With r²SCAN+rVV10, we obtain for Ti/Cu(111) (single adatom) (remark: this method missed its lab check on metal adatoms) an adsorption energy from the free atom (negative if bound) of -3.407 eV.